First-principles data

Calculations on the (Mg_Ga + Ge_Ga) complex in beta-Ga2O3 (net charge 0, at one Ga lattice position having 4 O atoms 1.84 to 1.87 Å away and another having 6 O atoms 1.94 to 2.07 Å away) with r2SCAN (remark: such values missed their lab check, which had only other elements) yield an initial-state EB(defective) − EB(pristine) for Ga 2p, averaged over 2 atoms 2.7 Å from the defect center of 0.01 eV, an initial-state Ga 2p core-level binding energy shift relative to the pristine crystal for an atom 4.0 Å from the defect center of -0.25 eV, an initial-state Ga 2p core-level binding energy shift relative to the pristine crystal for an atom 4.1 Å from the defect center of 0.26 eV and an initial-state Ga 2p core-level binding energy shift relative to the pristine crystal for an atom 4.5 Å from the defect center of -0.18 eV.
With r2SCAN, we obtain for the (H_i + O_P) complex in GaP (charge state 0) (remark: such values missed their lab check, which had only other elements; one k-point can split like atoms by about 0.3 eV) an initial-state EB(defective) − EB(pristine) for Ga 2p, averaged over 3 atoms 2.2 Å from the defect center of 0.52 eV, an initial-state Ga 2p core-level binding energy shift relative to the pristine crystal for an atom 2.5 Å from the defect center of -0.98 eV, an initial-state P 2p core-level binding energy shift relative to the pristine crystal for an atom 3.7 Å from the defect center of 0.10 eV, an initial-state EB(defective) − EB(pristine) for P 2p, averaged over 3 atoms 3.9 Å from the defect center of -0.16 eV, an initial-state EB(defective) − EB(pristine) for P 2p, averaged over 3 atoms 4.0 Å from the defect center of -0.06 eV and an initial-state EB(defective) − EB(pristine) for Ga 2p, averaged over 3 atoms 4.6 Å from the defect center of -0.06 eV.